Calculated properties

r²SCAN+U+rVV10 gives monoclinic Br12HgNi5 (C2/m, No. 12) a mean Hg Bader volume of 19.8 Å3, a mean Ni Bader volume of 11.2 Å3 and a mean Br Bader volume of 30.6 Å3.
r²SCAN predicts that tetragonal Al2Rh4YZn (P4/mmm, No. 123) has a mean Y Bader volume of 12.2 Å3, a mean Rh Bader volume of 20.1 Å3, a mean Zn Bader volume of 10.9 Å3 and a mean Al Bader volume of 7.5 Å3.
r²SCAN predicts that Hf2ZrPd4As4 (Pm) has a mean Hf Bader volume of 13.8 Å3, a mean Zr Bader volume of 14.0 Å3, a mean Pd Bader volume of 18.2 Å3 and a mean As Bader volume of 21.0 Å3.
r²SCAN gives tetragonal AgZn8 (I4/mmm, No. 139) a mean Ag Bader volume of 17.8 Å3 and a mean Zn Bader volume of 14.1 Å3.
r²SCAN+rVV10 predicts that rhombohedral Br2HPa (R3m, No. 160) has a mean Pa Bader volume of 20.4 Å3, a mean H Bader volume of 6.7 Å3 and a mean Br Bader volume of 32.9 Å3.
r²SCAN+rVV10 predicts that rhombohedral tin(IV) sulfide (R-3m, No. 166) has a mean Sn Bader volume of 14.3 Å3 and a mean S Bader volume of 30.1 Å3.
r²SCAN+rVV10 gives triclinic C12H8Br2CuN4Se2 (P-1, No. 2) a mean Cu Bader volume of 12.9 Å3, a mean C Bader volume of 10.4 Å3, a mean N Bader volume of 13.7 Å3, a mean H Bader volume of 6.4 Å3, a mean Se Bader volume of 22.7 Å3 and a mean Br Bader volume of 36.3 Å3.
r²SCAN predicts that triclinic MoTa2Ti3 (P-1, No. 2) has a mean Ti Bader volume of 12.4 Å3, a mean Ta Bader volume of 21.3 Å3 and a mean Mo Bader volume of 22.7 Å3.
r²SCAN predicts that ScHfCo10 (Pmmm) has a mean Sc Bader volume of 10.8 Å3, a mean Hf Bader volume of 13.9 Å3 and a mean Co Bader volume of 13.0 Å3.
r²SCAN+U predicts that orthorhombic HfNiO4Zn (Imma, No. 74) has a mean Zn Bader volume of 11.0 Å3, a mean Ni Bader volume of 8.9 Å3, a mean Hf Bader volume of 9.7 Å3 and a mean O Bader volume of 12.7 Å3.
r²SCAN predicts that orthorhombic Cu2PtSe4 (Imma, No. 74) has a mean Cu Bader volume of 13.4 Å3, a mean Pt Bader volume of 17.5 Å3 and a mean Se Bader volume of 23.8 Å3.
r²SCAN+U gives Li12Mo5O17 (P-1) a mean Li Bader volume of 2.9 Å3, a mean Mo Bader volume of 9.9 Å3 and a mean O Bader volume of 13.5 Å3.
r²SCAN+rVV10 gives monoclinic Na2NpSbTe4 (P2/m, No. 10) a mean Na Bader volume of 10.2 Å3, a mean Np Bader volume of 23.8 Å3, a mean Sb Bader volume of 25.3 Å3 and a mean Te Bader volume of 46.6 Å3.
r²SCAN predicts that orthorhombic NbNiZn (Pmma, No. 51) has a mean Nb Bader volume of 14.2 Å3, a mean Ni Bader volume of 13.0 Å3 and a mean Zn Bader volume of 14.4 Å3.
r²SCAN gives tetragonal PdSi2SrZn (I-4m2, No. 119) a mean Sr Bader volume of 17.4 Å3, a mean Pd Bader volume of 21.0 Å3, a mean Zn Bader volume of 15.1 Å3 and a mean Si Bader volume of 19.5 Å3.
r²SCAN gives trigonal BaF6Hg2 (P-31m, No. 162) a mean Ba Bader volume of 27.0 Å3, a mean Hg Bader volume of 18.7 Å3 and a mean F Bader volume of 17.4 Å3.